{"compound": "YBi3O6", "space_group": "R3, #146", "method": "r2SCAN meta-GGA", "crystal density [g/cm³]": 7.90, "energy relative to the most stable decomposition products [meV/atom]": 40, "cohesive energy [eV/atom]": 4.71}
{"compound": "Sc3SbTe3", "space_group": "P-3, #147", "method": "r²SCAN+rVV10", "magnetic moment per atom [μ_B/atom]": 0.00}
{"compound": "Pt2SbTe3", "space_group": "P-3m1, #164", "method": "DFT-LDA", "volume per atom [Å³ per atom]": 23.5}
{"compound": "Ag10Hg3In3", "space_group": "P-3m1", "system": "(0001) surface", "method": "RPBE", "remark": "on (0001), S next to Ag and Hg, H to Hg", "final-state energy E_FS for H2S dissociation (adjacent fragments, RPBE) [eV]": 0.97}
{"compound": "NdTiSbO6", "space_group": "P-1, #2", "method": "r2SCAN meta-GGA", "volume per atom [Å³ per atom]": 13.2}
{"compound": "Nd2Ni2In(301) surface", "space_group": "P4/mbm, #127", "system": "non-spin-polarized", "method": "r2SCAN meta-GGA", "work function φ [eV]": 3.14}
{"compound": "Gd2YAl3Si2O10N2", "space_group": "I4_1/a, #88", "method": "HSE06 hybrid DFT", "calculated band-gap energy [eV]": 4.58}
{"compound": "Zr2MnSb3", "space_group": "P-4m2", "method": "r2SCAN meta-GGA", "remark": "the magnetic order is undecided", "magnetic moment per atom [μ_B/atom]": 0.63}
{"compound": "ZrSi2", "space_group": "P6222", "method": "r²SCAN+rVV10", "remark": "with most of the surface rearranged", "weighted surface energy of the Wulff shape [J/m²]": 1.38, "Wulff area ratio A_{hkl}/A_total for the dominant form [%]": 80, "Wulff shape flatness": 1, "elongation of the equilibrium morphology": 1.02, "sphericity of the equilibrium crystal shape": 0.93, "E_f of a 5 nm nanoparticle [eV/atom]": -0.336}
{"compound": "KGeTaO5", "space_group": "Pnna, #52", "method": "HSE06 hybrid DFT", "calculated band-gap energy [eV]": 5.57}
{"compound": "BaZnSiO4(0001) surface", "space_group": "P6_3, #173", "method": "r2SCAN meta-GGA", "remark": "may be polar", "surface energy σ [J/m²]": 1.11}
{"compound": "MnPt4Ga2", "space_group": "Ibam, #72", "method": "r2SCAN meta-GGA", "volume per atom [Å³ per atom]": 15.2}
{"compound": "IrSbPS4Cl3", "space_group": "P-1, #2", "method": "r²SCAN+rVV10", "magnetic moment per atom [μ_B/atom]": 0.00}
{"compound": "YNiCl", "space_group": "R-3m, #166", "method": "r²SCAN+rVV10", "volume per atom [Å³ per atom]": 22.0}
{"compound": "RaSi3O7", "space_group": "P2_1, #4", "system": "interstitial H atom", "method": "the study of a defect (r²SCAN, against HSE06's band edges)", "defect formation energy E_f (E_F at midgap, most favorable chemical potentials) [eV]": 0.61}
{"compound": "triclinic CuWO4", "system": "neutral O vacancy, oxygen chemical potential at its upper limit", "method": "r2SCAN meta-GGA", "ΔE_f [eV]": 3.07}
{"compound": "Y2Si4N7", "space_group": "P1", "method": "HSE06 hybrid DFT", "calculated band-gap energy [eV]": 1.77}
{"compound": "Zr2N2Te", "space_group": "C2/c, #15", "method": "r²SCAN+rVV10", "volume per atom [Å³ per atom]": 18.8}
{"compound": "NiPtO3", "space_group": "R-3", "system": "(01-12) surface, on: cation, u: Ni 6", "method": "r²SCAN+U with 6 eV on Ni", "remark": "with the H2O split", "adsorption energy of H2O at a cation site [eV]": -1.97, "E_ads(H2O) − E_ads(NH3) on a metal or metalloid ion [eV]": 0.49}
{"compound": "TiFeCoSi(11-20) surface", "space_group": "R-3m, #166", "method": "r2SCAN meta-GGA", "work function φ [eV]": 4.41}
{"compound": "Ba4InO", "space_group": "Cmcm, #63", "method": "rev-vdW-DF2", "E_form [eV/atom]": -1.06}
{"compound": "W3SeF16", "space_group": "P-1, #2", "method": "r2SCAN meta-GGA", "ion-clamped dielectric constant (r²SCAN)": 2.54}
{"compound": "SrMg2As2", "space_group": "P-3m1", "method": "derived from a search for surface states (r²SCAN)", "semi-local surface gap normalised to the bulk value, E_g,surf/E_g,bulk [%]": 100}
{"compound": "CaLaAl2O5F", "space_group": "Pmma, #51", "method": "r2SCAN meta-GGA", "volume per atom [Å³ per atom]": 10.6}
{"compound": "Rb2(NO2)Br", "space_group": "Amm2, #38", "method": "HSE06+D3", "calculated band-gap energy [eV]": 4.60}
{"compound": "HfTa2C(10-17) surface", "space_group": "R-3m, #166", "method": "r2SCAN meta-GGA", "work function φ [eV]": 3.77}
{"compound": "Hg3SeS2", "space_group": "Cc", "method": "HSE06 hybrid DFT", "calculated minimum direct band gap [eV]": 0.17}
{"compound": "TaAgAu", "space_group": "P4/nmm", "method": "r2SCAN meta-GGA", "volume per atom [Å³ per atom]": 17.6}
{"compound": "SrSn2O3", "space_group": "Ibca, #73", "method": "HSE06 hybrid DFT", "calculated band-gap energy [eV]": 2.84}
{"compound": "IrPt20Cu7Au4", "space_group": "P4/mmm, #123", "method": "r2SCAN meta-GGA", "magnetic moment per atom [μ_B/atom]": 0.00}
{"compound": "AlSi4C4N", "space_group": "P3m1", "system": "interstitial Cu", "method": "the study of a defect (r²SCAN, against HSE06's band edges)", "defect formation energy E_f (E_F at midgap, most favorable chemical potentials) [eV]": 4.01, "interstitial incorporation energy of copper from its elemental phase, with the Fermi level at the centre of the band gap [eV]": 4.01}
{"compound": "Pd5Pb(10-10) surface", "space_group": "P6/mmm, #191", "method": "r2SCAN meta-GGA", "surface energy σ [J/m²]": 0.83}